{"formula": "V_O near the SiO2/Si(001) interface", "case": "0.0 Å into the Si from interface 1, total charge +1, reaction: Si-H-Si → Si-Si + H on a nearby anion", "xc": "HSE06 + transition-state theory with a kT/h prefactor", "remark": "one path at one site in one model; more than one step, with one saddle converged; not checked against measurements", "log10 of the zero-point-corrected forward rate per second (at 125 °C)": -4.4, "log10 of the zero-point-corrected forward rate per second (at 400 °C)": 2.9, "log10 of the zero-point-corrected reverse rate per second (at 125 °C)": -0.2, "log10 of the zero-point-corrected reverse rate per second (at 400 °C)": 5.4}
{"formula": "gas-phase ion-pair formation e⁻ + AlMe(PH3) → Al(PH3)⁺ + CH3⁻ + e⁻", "xc": "B2GP-PLYP-D3(BJ)//ωB97X-D3(BJ)", "remark": "not checked against measurements", "thermochemical threshold energy at 0 K [eV]": 8.14}
{"formula": "β-ZrF4 (100) facet", "case": "ligand transfer F* + HI → I* + HF, which hands I to a top Zr atom (originally bonded to 6 F), 1.54 nm² supercell", "xc": "RPBE//r²SCAN+rVV10", "remark": "r2SCAN+rVV10 missed its lab check on barriers; a lower path may exist", "activation barrier (from the adsorbed state) [eV]": 0.43, "transition-state energy (relative to the separated reactants) [eV]": 0.72, "reverse barrier (from the adsorbed products) [eV]": 0.11, "overall barrier (largest rise from any state to a later one, desorption included) [eV]": 0.72}
{"formula": "aqueous reaction of [BF3-F]⁻ with H3O⁺ that splits the B-F bond by acid hydrolysis", "case": "direct mechanism with no adduct intermediate, 3 additional explicit waters, etchant concentration 1 mol/L", "xc": "LC-ωPBE-D3(BJ)/SMD//B3LYP-D4", "remark": "this method missed its lab check; the change with temperature is unreliable", "log10 of the Eyring rate per bond in s⁻¹ (80 °C, 1 mol/L of etchant)": -8.2, "log10 of the Eyring rate per bond in s⁻¹ (160 °C, 1 mol/L of etchant)": -5.5}
{"formula": "Si–N bond-breaking reaction between H2PO4⁻ and a cluster mimicking silicon nitride (Si(OH)3-N(SiH3)2) under aqueous conditions", "case": "plus 3 explicit H2O, etchant conc. 1 M, proceeding associatively", "xc": "r²SCAN-D4/SMD//B3LYP-D4", "remark": "this method missed its lab check; ωB97M-V's Si-N barriers are far below those from measured etch rates", "Gibbs energy barrier at 25 °C (largest rise from the reactants or any minimum reached first) [kJ/mol]": 56.9, "log10 of the Eyring rate per bond in s⁻¹ (25 °C, 1 mol/L of etchant)": 2.8}
{"formula": "gas-phase dissociative ionization e⁻ + Rh(hfac)(CO) → Rh(CO)⁺ + hfac + 2 e⁻", "case": "hfac: hexafluoroacetylacetonato", "xc": "ωB97M-V//ωB97X-D3(BJ)", "remark": "not checked against measurements", "thermochemical threshold energy at 0 K [eV]": 11.27}
{"formula": "gas-phase reaction Al(CH3)BrCl → AlCl + CH3Br", "xc": "PBE0-D3(BJ)", "magnitude of the transition state's imaginary frequency [cm-1]": 745, "Al-Br distance in the transition state (breaking bond) [Å]": 2.482, "Al-C distance in the transition state (breaking bond) [Å]": 2.676, "C-Br distance in the transition state (forming bond) [Å]": 2.392}
{"formula": "Co at the coincidence interface of Cu(111) with Ta-terminated trigonal Ta2N(0001)", "case": "one solute atom per 0.72 nm², matched at 13:9 surface cells, rotated by 13.9°, Ta2N strained by -1.2% and -1.2%", "xc": "r²SCAN", "remark": "this method missed its lab check; an idealized interface, with no sites tried inside the Ta2N; the conductor would break within itself first", "Rice-Wang change in the work of separation per solute atom (negative if embrittling) (solute on the Ta2N fracture surface) [eV]": 0.08, "change in the work of separation per area (solute on the Ta2N fracture surface) [J/m²]": 0.02}
{"formula": "In-Zn-O in the amorphous phase (In:Zn at. ratio 1:5)", "case": "Zn atom (neighbours O at 1.92, 1.93, 1.93 and 1.99 Å; nearest metal Zn at 3.12 Å; 2.47 Å from the defect) at interstitial H (charge +1; as a hydroxyl; nearest metals Zn at 2.5 Å, Zn at 2.5 Å, Zn at 2.5 Å, Zn at 2.6 Å and Zn at 2.7 Å)", "xc": "HSE06 on r²SCAN geometries", "remark": "such values missed their lab check; a learned potential made the glass", "quadrupole coupling C_Q of ⁶⁷Zn [MHz]": -12.1, "field-gradient asymmetry η": 0.54}
{"formula": "Ga-doped 3C-SiC (F-43m) with 3.12% of the C sites substituted (1.5×10²¹ cm⁻³)", "case": "neutral dopants arranged periodically, fixed undoped r2SCAN cell, without spin-orbit interaction", "xc": "LAK on r²SCAN geometries", "remark": "not checked against measurements", "shift of the conduction band edge on doping (aligned at the host's cores) [eV]": 0.016, "spectral weight kept by the conduction band edge [%]": 96, "share of the conduction band edge on Ga [%]": 3.1, "spin splitting of the conduction band edge (minority minus majority) [eV]": 0.013}
{"formula": "gas-phase dissociative electron attachment e⁻ + SnMe(OH)2 → Sn(OH)2 + CH3⁻", "xc": "B2GP-PLYP-D3(BJ)//ωB97X-D3(BJ)", "remark": "not checked against measurements", "thermochemical threshold energy at 0 K [eV]": 0.73}
{"formula": "amorphous In-Ga-Zn oxide (In:Ga:Zn = 2:2:1)", "case": "O atom (bonded to 1 In, 1 Ga and 1 Zn; 1.85 Å from the defect) at interstitial H (charge +1; as a hydroxyl; nearest metals Zn at 2.5 Å, Zn at 2.7 Å, Ga at 2.8 Å, In at 2.8 Å and In at 2.9 Å)", "xc": "LAK on r²SCAN geometries", "remark": "such values missed their lab check; a learned potential made the glass", "quadrupole coupling C_Q of ¹⁷O [MHz]": 3.29}